With r2SCAN, we obtain for tetragonal B2 La3 N3 Ni2 in I4/mmm a mean αL (100 K) of 5.4 ppm/°C, a mean αL (200 K) of 8.8 ppm/°C, a mean αL (300 K) of 10.2 ppm/°C, a mean αL (400 K) of 10.8 ppm/°C, a mean αL (500 K) of 11.2 ppm/°C and a mean αL (700 K) of 11.5 ppm/°C.
Calculations on triclinic Bi2FeTiO6 (bismuth iron titanium oxide) in P1 with r2SCAN+U yield a vibrational free energy at 50 K of 55 meV per atom, a vibrational free energy at 100 K of 52 meV per atom, a vibrational free energy at 200 K of 39 meV per atom, a vibrational free energy at 298 K of 18 meV per atom, a vibrational free energy at 600 K of -85 meV per atom and a vibrational free energy at 1000 K of -278 meV per atom.
With HSE06 + spin-orbit coupling, we obtain for Sn3S4 in R-3m a ratio of electrical conductivity to relaxation time at room temperature without doping of 110 ×10¹⁸ per Ω m s, a ratio of electrical conductivity to relaxation time at 600 K without doping of 120 ×10¹⁸ per Ω m s and a ratio of electrical conductivity to relaxation time at 900 K without doping of 120 ×10¹⁸ per Ω m s.
Calculations on tetragonal NaS2 (sodium sulfide) in I-42d with r2SCAN yield a single-crystal elastic constant C11 of 37.4 GPa, a single-crystal elastic constant C12 of 17.0 GPa, a single-crystal elastic constant C13 of 15.7 GPa, a single-crystal elastic constant C33 of 33.5 GPa, a single-crystal elastic constant C44 of 9.1 GPa and a single-crystal elastic constant C66 of 10.2 GPa.
Calculations on monoclinic CoCr2Se4 (cobalt chromium selenide) in C2/m with r2SCAN yield a root-mean-square displacement of Co along one axis at 0 K of 0.050 angstrom, a root-mean-square displacement of Cr along one axis at 0 K of 0.043 angstrom and a root-mean-square displacement of Se along one axis at 0 K of 0.040 angstrom.
Calculations on orthorhombic CsLaCdTe3 (cesium lanthanum cadmium telluride) in Cmcm with r2SCAN+rVV10 yield a first moment of the normalized cesium partial phonon density of states of 52 1/cm, a first moment of the normalized lanthanum partial phonon density of states of 99 1/cm, a first moment of the normalized cadmium partial phonon density of states of 95 1/cm and a first moment of the normalized tellurium partial phonon density of states of 93 1/cm.
Calculations on monoclinic MgZn2Te3 (magnesium zinc telluride) in Cc with r2SCAN+rVV10 (remark: without LO-TO splitting) yield an ω_max(Γ) of 267 1/cm.
With r2SCAN, we obtain for monoclinic Sr4Cu2O7 (strontium copper oxide) in P21/c an electronic dielectric constant of 6.64, an ionic permittivity of 7.91, an index of refraction of 2.58, a Δn of 0.311, a sub-gap reflectivity R of 0.194 and an electronic polarisability of 28.0 Å³ per formula unit.